{"compound": "Li2TaNbO6", "space_group": "C2", "method": "DFT (PBEsol)", "mean bond length at the Nb site for 6-fold coordination [Å]": 1.986, "mean bond length at the Ta site for 6-fold coordination [Å]": 1.989}
{"compound": "SrHfNb2O8", "space_group": "Cm", "method": "DFT (PBEsol)", "mean bond length at the Nb site for 6-fold coordination [Å]": 1.994}
{"compound": "NbTa3P4", "space_group": "C2, No. 5", "method": "r2SCAN meta-GGA", "mean bond length at the Nb site for 6-fold coordination [Å]": 2.536, "mean bond length at the Ta site for 6-fold coordination [Å]": 2.534}
{"compound": "TaNbCl8", "space_group": "C2", "method": "PBE+D3(BJ)", "mean bond length at the Nb site for 6-fold coordination [Å]": 2.427, "mean bond length at the Ta site for 6-fold coordination [Å]": 2.414}